compound	space group	system	functional	remark	result
Zr$_2$MnCu	No. 123	(110) slab, film thickness 9.0 Å	DFT (r2SCAN)	-	density of states within about 0.2 eV of the Fermi level 0.910 states/eV per atom
Fe$_5$Si	No. 164	(11$\bar{2}$0) slab, film thickness 5.9 Å	hybrid DFT (HSE06)	-	density of states within about 0.2 eV of the Fermi level 0.321 states/eV per atom; spin polarisation near the Fermi level -8.83 %; largest spin moment on one atom 3.028 μB
TiHg	No. 123	-	DFT (r2SCAN)	-	density of states within about 0.2 eV of the Fermi level 0.620 states/eV per atom; mean Fermi velocity 4.945 10⁵ m/s; spin polarisation near the Fermi level 27.50 %; largest spin moment on one atom 1.028 μB
Ca$_5$PdAu$_4$	-	(110)-cut slab, thickness ≈ 8 Å	HSEsol	-	density of states within about 0.2 eV of the Fermi level 0.463 states/eV per atom
ScHf$_2$Zr$_3$N$_6$	No. 12	(010) slab, film thickness 9.6 Å	hybrid DFT (HSE06)	-	density of states within about 0.2 eV of the Fermi level 0.335 states/eV per atom
W$_3$Mo	No. 129	(100) slab, film thickness 7.9 Å	DFT-PBEsol	-	density of states within about 0.2 eV of the Fermi level 1.294 states/eV per atom
La$_2$Rh$_2$Pd	No. 71	(100) slab, film thickness 6.9 Å	r2SCAN+SOC	-	density of states within about 0.2 eV of the Fermi level 0.779 states/eV per atom
BaRh$_2$In	-	(10$\bar{1}$0)-cut slab, thickness t ≈ 12 Å (ordered-cell indices), Ir substitution at the outermost Rh sites	HSE12	-	density of states within about 0.2 eV of the Fermi level 0.156 states/eV per atom
Ag$_7$Cu$_2$	No. 12	(100) slab, film thickness 13.0 Å	DFT (LDA)	-	density of states within about 0.2 eV of the Fermi level 0.296 states/eV per atom
InGa2Te4	I-42m	-	vdW-DF3-opt1	-	density of states within about 0.2 eV of the Fermi level 0.360 states/eV per atom
In3Sn	I4/mmm	(100) surface, 7.0 Å film	HISS	doubtful	density of states within about 0.2 eV of the Fermi level 0.502 states/eV per atom
Zr$_4$CoGa	No. 124	(110) slab, film thickness 9.2 Å	DFT (r2SCAN)	-	density of states within about 0.2 eV of the Fermi level 1.065 states/eV per atom
SrAgIn$_2$	No. 166	-	DFT-PBEsol	-	density of states within about 0.2 eV of the Fermi level 0.483 states/eV per atom; mean Fermi velocity 5.850 10⁵ m/s; shear modulus (Hill average) 18.92 GPa; Young's modulus (Hill average) 49.26 GPa; elastic constant C11 89.36 GPa; elastic constant C12 32.49 GPa
PtPd$_3$	No. 139	(100) slab, film thickness 3.9 Å	mBEEF	-	density of states within about 0.2 eV of the Fermi level 1.805 states/eV per atom
FeCo$_8$Ni$_3$	No. 162	(10$\bar{1}$0) slab, film thickness 7.4 Å	DFT (r2SCAN)	-	density of states within about 0.2 eV of the Fermi level 0.893 states/eV per atom; spin polarisation near the Fermi level -60.51 %; largest spin moment on one atom 2.864 μB
CoPd$_4$Al$_5$	No. 123	-	HISS	-	density of states within about 0.2 eV of the Fermi level 0.231 states/eV per atom; spin polarisation near the Fermi level -4.91 %; largest spin moment on one atom 1.595 μB